Computed values

Re2Zr13Te12 (P1, triclinic), dopants close together; TM (remark: doubtful: it includes the strain energy of another functional's geometry); interaction energy of the pair (negative for attraction) 1.050 eV
Rh7MoNb8 (Fmmm, orthorhombic), dopants close together; HSE06 (remark: doubtful: it includes the strain energy of another functional's geometry); interaction energy of the pair (negative for attraction) -0.346 eV
Mg2Nb16C9 (C2/m), close pair; PBEsol (remark: doubtful); interaction energy of the pair (negative for attraction) -0.460 eV
BiTa4S7 (C2/m, monoclinic), dopants close together; rVV10 (remark: doubtful: the cells may differ in a second way, such as a distortion that only some of them made, so their differences needn't come from the stated change); interaction energy of the pair (negative for attraction) -0.142 eV
W2Mo2Si6GeC9 (Cm), far pair; PET-OMAD-S (machine-learned potential) (remark: doubtful: the cell's symmetry or starting geometry may have kept it from a lower structure); interaction energy of the pair (negative for attraction) -0.030 eV
BiAg6La6Sb5 (P321, trigonal), intermediate pair configuration; SG4 (remark: doubtful: it includes the strain energy of another functional's geometry); interaction energy of the pair (negative for attraction) -0.013 eV
Al4PbV7C4 (Cm, monoclinic), two solute atoms far from each other; PBEsol (remark: doubtful); interaction energy of the pair (negative for attraction) -0.535 eV
Nb9SeS8 (R3m, rhombohedral), two solute atoms far from each other; HSE06 (remark: doubtful: it includes the strain energy of another functional's geometry); interaction energy of the pair (negative for attraction) -0.061 eV
Zr3PTe14 (P1, triclinic), two solute atoms far from each other; r2SCAN+D3(BJ) (remark: doubtful: the cells may differ in a second way, such as a distortion that only some of them made, so their differences needn't come from the stated change); interaction energy of the pair (negative for attraction) -0.043 eV
Ta6SbAs8P3 (P1), close pair; SevenNet-0 (machine-learned potential); interaction energy of the pair (negative for attraction) 0.095 eV
Sn6Ge14As (P1, triclinic), two solute atoms far from each other; r2SCAN (remark: doubtful); interaction energy of the pair (negative for attraction) 0.301 eV
Fe4YP10Se2 (P1, triclinic), two solute atoms far from each other; BEEF-vdW (remark: doubtful: it includes the strain energy of another functional's geometry); interaction energy of the pair (negative for attraction) 0.659 eV
Sn2W4TeS7Se4 (P1, triclinic), two solute atoms far from each other; HSE06 (remark: doubtful: it includes the strain energy of another functional's geometry); interaction energy of the pair (negative for attraction) 0.218 eV
Ir4Mo11Cd (I4_1/amd, tetragonal), two solute atoms far from each other; HSE06 (remark: doubtful: it includes the strain energy of another functional's geometry); interaction energy of the pair (negative for attraction) 1.450 eV
Pt4Rh5CuRu10 (Pm, monoclinic), dopants close together; PET-OMat-S (machine-learned potential); interaction energy of the pair (negative for attraction) -0.018 eV
Zr6Si2O15F (P1, triclinic), dopants close together; HSE03 (remark: doubtful: it includes the strain energy of another functional's geometry); interaction energy of the pair (negative for attraction) 0.003 eV
Mg7Sc7P2Se12 (P1), far pair; MACE-MPA-0 (machine-learned potential); interaction energy of the pair (negative for attraction) 0.180 eV
Pt3BSi8P6 (P1, triclinic), intermediate pair configuration; BEEF-vdW (remark: doubtful: it includes the strain energy of another functional's geometry); interaction energy of the pair (negative for attraction) 0.179 eV
VTa8N9 (Cc, monoclinic), intermediate pair configuration; PBEsol (remark: doubtful: the cell, or its vacuum, may be too small for this result); interaction energy of the pair (negative for attraction) -0.061 eV
Nb5AsTe2 (Pm, monoclinic), two solute atoms far from each other; r2SCAN+SOC (remark: doubtful: it includes the strain energy of another functional's geometry); interaction energy of the pair (negative for attraction) -1.152 eV
Al2ZnPdAg8 (I4mm, tetragonal), two solute atoms far from each other; SCAN+rVV10 (remark: doubtful: it includes the strain energy of another functional's geometry); interaction energy of the pair (negative for attraction) 0.162 eV
Cd4Zn4SeO7 (R3m), far pair; HSE06 (remark: doubtful: it includes the strain energy of another functional's geometry); interaction energy of the pair (negative for attraction) -1.137 eV
HgCd5SbSe5 (R3, rhombohedral), intermediate pair configuration; r2SCAN (remark: doubtful: the reference from which the result counts may be unsound); interaction energy of the pair (negative for attraction) -0.292 eV
Ta9As2Te16 (P1, triclinic), intermediate pair configuration; rVV10 (remark: doubtful: the cells may differ in a second way, such as a distortion that only some of them made, so their differences needn't come from the stated change); interaction energy of the pair (negative for attraction) 0.229 eV